DFT results

formula  symmetry  system  functional  remark  result
Si(110) at 1 ML H coverage (one H on every top-layer Si)  -  reaction Si-H* + BCl3 → Si-Cl* + BHCl2, 1.25 nm² cell  rev-vdW-DF2//r2SCAN+rVV10  r2SCAN+rVV10 missed its lab check on barriers  activation energy from the adsorbed state 0.92 eV; transition-state energy relative to the separated reactants 0.64 eV
the gas-phase dissociation Mo(allyl) → Mo + allyl  -  -  CCSD(T)//ωB97X-D3(BJ)  not checked against measurements  0 K bond dissociation energy 1.82 eV
gas-phase MoI₄···AlH(CH₃)₂ adduct formed prior to ligand exchange to MoHI₃ and Al(CH₃)₂I  -  triplet  PW6B95-D3(BJ)//ωB97X-D3(BJ)  not checked against measurements  H − H(separated reactants) at 298 K -30.7 kJ/mol
vacant O site near the interface of orthorhombic-phase Hf₀.₅Zr₀.₅O₂(100) on amorphous SiO₂  -  0.3 Å into the orthorhombic Hf0.5Zr0.5O2 from interface 2, at a site bonded to 1 Hf + 1 Si + 1 Zr, Fermi level at the VBM of orthorhombic Hf0.5Zr0.5O2, against O2 molecules  HISS  one site in one model; not checked against measurements  ΔHf (q = 0) 6.06 eV; ΔHf (q = -1) 11.86 eV; ΔHf (q = -2) 18.10 eV
SiCl₂OCH(CH₂N(CH₃)₂)(CH₃)/δ-Ni₂Si(100) (Ni-terminated, cell axes b < a < c)  -  -  rev-vdW-DF2  -  internal O-Si bond length of the adsorbate 1.66 Å; longest Si-Cl bond length in the adsorbate 2.22 Å
Ir(100) with one Ir atom 1.8 Å below the surface replaced by Al  -  -  rev-vdW-DF2  the real surface reconstructs, unlike this one  Δz of Al from the topmost clean-surface atoms (positive outward) -1.86 Å; Al displacement from the ideal lattice site 0.04 Å; nearest-neighbor Al–Ir distance 2.63 Å; Bader charge of the aluminum atom 2.17 e; Δr_max (host atoms) 0.05 Å
ZnGaInO₄  P2/m  pair made of Li substituting for Zn and N substituting for O, Ga and Zn ordered in rows, charge +3, spin 1/2, on the O site with 2 Ga and 2 Zn at a mean 1.99 Å, about C1 symmetry, nucleus: Ga with 5 O at 1.84 to 2.11 Å, 2.67 Å from the atom with the most spin  DD-PBE0 on HSE06 geometries  -  ⁶⁹Ga quadrupole coupling constant 28.5 MHz; site spin magnetisation (Voronoi-cell integration) 0.007 electrons
a single Rh adatom on Ni(111)  -  -  r2SCAN+rVV10  this method missed its lab check on metal adatoms  Ead, free-atom reference (negative for exothermic adsorption) -4.163 eV
amorphous In-Ga-Zn-O (In:Ga:Zn = 10:1:1)  -  In atom (bonded to 6 O at 2.12 to 2.32 Å), defect-free, quenched sample 4  LAK on r2SCAN geometries  such values missed their lab check, which had only other elements; a learned potential made the glass  ¹¹⁵In NQCC (C_Q) -93 MHz
TiN(111), with a full layer of O in the places of the next N, and H on one O in three versus amorphous SiO2 with 4.1 OH per nm²  -  initial uptake of MoCl5 with no inhibitor, precursor at 10 Pa  transition-state theory on optB88-vdW//r2SCAN+rVV10 (no better than guessing on published processes)  r2SCAN+rVV10 missed its lab check on sticking probabilities; first steps on ideal surfaces, not a film's selectivity; one patch of a glass that a learned potential made; the slab has a lower form; this approach missed its lab check on selectivity; uptake on SiO2 may be too low  log₁₀ of the uptake-rate ratio of oxidized TiN to SiO₂ at 250 °C 0.0; log₁₀ of the uptake-rate ratio of oxidized TiN to SiO₂ at 400 °C 0.4; log₁₀ of the uptake-rate ratio of oxidized TiN to SiO₂ at 550 °C 1.0
Ta-doped anatase TiO₂ (4 Ta on Ti sites and 1 Ti vacancy per 12 formula units)  -  lowest arrangement found, stress-free, space group P1, the ideal anatase cell's axes a ≤ b, single domain at 0 K and fixed strain  r2SCAN+rVV10 with PBEsol's Born charges and ε∞  this method missed its lab check  Tr(ε_static)/3 42.5; static εr (E ∥ a) 53.0; static permittivity in the b direction 53.2; c-axis static κ 21.4
gas-phase reaction Sc(NEtMe)3 → Sc(NEtMe)2 + NEtMe  -  -  a collision-limit estimate on ωB97M-V//PBE0-D3(BJ)  not checked against measurements  common logarithm of an upper bound on the high-pressure-limit rate constant in s⁻¹ at 200 °C -19.9; common logarithm of an upper bound on the high-pressure-limit rate constant in s⁻¹ at 300 °C -12.8; common logarithm of an upper bound on the high-pressure-limit rate constant in s⁻¹ at 400 °C -7.9